Simulation summary

Task: estimate the r²SCAN result for ZnZrTe2 (Amm2).
Answer: states at the Fermi level per eV per atom of its element (Zn 3d) 0.005, states at the Fermi level per eV per atom of its element (Zr 4d) 0.32, states at the Fermi level per eV per atom of its element (Te 5s) 0.005 and states at the Fermi level per eV per atom of its element (Te 5p) 0.060

Task: estimate the r²SCAN result for Ca2NiSi (Amm2).
Answer: states at the Fermi level per eV per atom of its element (Ca 3d) 0.21, states at the Fermi level per eV per atom of its element (Ni 3d) 0.45 and states at the Fermi level per eV per atom of its element (Si 3p) 0.40

Task: estimate the r²SCAN result for La5TaN6 (C2/m).
Answer: states at the Fermi level per eV per atom of its element (La 5d) 0.42, states at the Fermi level per eV per atom of its element (La 4f) 0.059, states at the Fermi level per eV per atom of its element (Ta 5d) 0.10 and states at the Fermi level per eV per atom of its element (N 2p) 0.064

Task: estimate the r²SCAN result for Pd9Sb2Te (P4/mmm).
Answer: states at the Fermi level per eV per atom of its element (Pd 4d) 0.55, states at the Fermi level per eV per atom of its element (Sb 5s) 0.064, states at the Fermi level per eV per atom of its element (Sb 5p) 0.60, states at the Fermi level per eV per atom of its element (Te 5s) 0.049 and states at the Fermi level per eV per atom of its element (Te 5p) 1.28

Q: What does r²SCAN give for NbW2Cr (F-43m)?
A: The states at the Fermi level per eV per atom of its element (Nb 4d) is 0.25, the states at the Fermi level per eV per atom of its element (W 5d) is 0.34 and the states at the Fermi level per eV per atom of its element (Cr 3d) is 0.83.

Task: estimate the r2SCAN+rVV10 result for Sr4GaSb4 (P42/nmc).
Answer: states at the Fermi level per eV per atom of its element (Sr 4d) 0.17, states at the Fermi level per eV per atom of its element (Ga 4s) 0.002, states at the Fermi level per eV per atom of its element (Ga 4p) 0.011, states at the Fermi level per eV per atom of its element (Sb 5s) 0.005 and states at the Fermi level per eV per atom of its element (Sb 5p) 0.86

Q: What does r²SCAN give for CePdZn (P-62m)?
A: The states at the Fermi level per eV per atom of its element (Ce 5d) is 0.96, the states at the Fermi level per eV per atom of its element (Ce 4f) is 1.29, the states at the Fermi level per eV per atom of its element (Pd 4d) is 0.11 and the states at the Fermi level per eV per atom of its element (Zn 3d) is 0.008.

Task: estimate the r²SCAN result for V4W5Cr (P4/mmm).
Answer: states at the Fermi level per eV per atom of its element (V 3d) 0.60, states at the Fermi level per eV per atom of its element (W 5d) 0.39 and states at the Fermi level per eV per atom of its element (Cr 3d) 0.38

Task: estimate the r²SCAN result for Ti2Ir5Si (Pbam).
Answer: states at the Fermi level per eV per atom of its element (Ti 3d) 0.16, states at the Fermi level per eV per atom of its element (Ir 5d) 0.32 and states at the Fermi level per eV per atom of its element (Si 3p) 0.047

Q: What does r2SCAN+rVV10 give for BaCu2Bi2 (P4/nmm)?
A: The states at the Fermi level per eV per atom of its element (Ba 5d) is 0.20, the states at the Fermi level per eV per atom of its element (Cu 3d) is 0.13, the states at the Fermi level per eV per atom of its element (Bi 6s) is 0.024 and the states at the Fermi level per eV per atom of its element (Bi 6p) is 0.47.

Q: What does r²SCAN give for Pd2CuZn3 (P4/mmm)?
A: The states at the Fermi level per eV per atom of its element (Pd 4d) is 0.16, the states at the Fermi level per eV per atom of its element (Cu 3d) is 0.076 and the states at the Fermi level per eV per atom of its element (Zn 3d) is 0.007.

Task: estimate the r2SCAN+rVV10 result for Cs3HgBr6 (Cmc2_1).
Answer: states at the Fermi level per eV per atom of its element (Hg 5d) 0.00 and states at the Fermi level per eV per atom of its element (Br 4p) 0.071